r2SCAN run on YAu6In2 [C2/m, No. 12] finished: field gradient Vzz (Y) = -4.94 ×10²¹ V/m², field gradient's asymmetry (Y) = 0.67, field gradient Vzz (In) = 3.95 ×10²¹ V/m², field gradient's asymmetry (In) = 0.86, quadrupole coupling size (In) = 73.7 MHz, highest NQR line (In) = 11.5 MHz
r²SCAN+rVV10 run on Rb2NaAgSe2 [Ibam, No. 72] finished: field gradient Vzz (Rb) = 2.15 ×10²¹ V/m², field gradient's asymmetry (Rb) = 0.59, quadrupole coupling size (Rb) = 6.94 MHz, highest NQR line (Rb) = 3.66 MHz, field gradient Vzz (Na) = -0.36 ×10²¹ V/m², field gradient's asymmetry (Na) = 0.94